Computed values

At the HSE06 level, substitutional Pb on the In site (Pb_In) (site 1 of 2) in In3Ga2P2Sb3 (C2) (1 in 9) shows a theoretical largest Eg near the Fermi energy of 0.391 eV and a theoretical E_LUMO − E_HOMO of 0.000 eV.